Simulation summary

compound & symmetry & system & method & result & experiment \\
\hline
PdS$_{2}$Br$_{6}$ & No. 2 & at 4 GPa & r2SCAN+rVV10 & electron effective mass m* 0.49 mₑ & - \\
Ti$_{3}$Mo$_{4}$ & No. 139 & (001)-plane biaxial strain: -1.6% & DFT (PBEsol) & electronic density of states near the Fermi level (within about 0.2 eV) 1.040 states/eV per atom; ΔE vs. the undeformed cell 8.866 meV atom⁻¹; mean biaxial stress (tension positive) -5.853 GPa & - \\
Pd$_{4}$Cu$_{3}$Ge & No. 139 & (001)-plane biaxial strain: +1.2% & r2SCAN-L & calculated bandgap 0.0 eV & - \\
RbAuF$_{6}$ & No. 148 & - & MGGAC & calculated direct gap E$_{g}$,dir 3.223 eV & - \\
MgIr2Sn2 & P4/nmm & - & SevenNet-l3i5 (machine-learned potential) & average volume per atom 21 Å3/atom & - \\
TiRu2Si & Fm-3m & - & TM & average volume per atom 13 Å3/atom & - \\
Co$_{2}$HfSi$_{2}$ & No. 139 & - & RPA@r2SCAN & formation energy -0.6 eV/atom & - \\
RuCoSi & No. 129 & - & PBEsol+SOC & electronic density of states near the Fermi level (within about 0.2 eV) 1.271 states/eV per atom; largest on-site spin moment 0.272 μ_B; magnitude of the largest atomic orbital magnetic moment 0.014 μ_B & - \\
AgCu$_{2}$Al & No. 6 & +1.2% [010] uniaxial strain & DFT (PBEsol) & electronic density of states near the Fermi level (within about 0.2 eV) 0.281 states/eV per atom; stress along the uniaxial loading direction (positive for tension) 0.832 GPa & - \\
AgZnAs & No. 186 & - & WC & calculated bandgap 0.0 eV & - \\
Zr$_{3}$Ru$_{3}$Ge$_{2}$Si & No. 189 & - & DFT (PBEsol) & electronic density of states near the Fermi level (within about 0.2 eV) 0.455 states/eV per atom & - \\
RuZrTaN$_{2}$ & No. 160 & - & DFT (LDA) & calculated bandgap 0.0 eV & - \\
rutile NiF$_{2}$ & - & - & PBEsol+SOC & largest on-site spin moment 1.586 μ_B; magnitude of the largest atomic orbital magnetic moment 0.158 μ_B & ordered moment 2 μB (tetragonal, for Ni, 23 K) \\
Ag3In2 & P-3m1 & - & M06-SX & calculated bandgap 0.0 eV & - \\
C7H8Se & P21 & - & r2SCAN+D3(BJ) & softest optical mode frequency at q = 0 (negative if unstable) 26.45 cm^-1 & - \\
Sr2HfBiO6 & P21/c & - & SevenNet-l3i5 (machine-learned potential) & G$_{Hill}$ 68.41 GPa; modulus of elasticity (Hill average) 174.8 GPa; Voigt-Reuss-Hill Poisson ratio ν$_{VRH}$ 0.278; aggregate compressional wave velocity V$_{P}$ 5.508 km/s; polycrystalline transverse sound velocity 3.055 km/s; Debye temperature (elastic) 411.5 K & - \\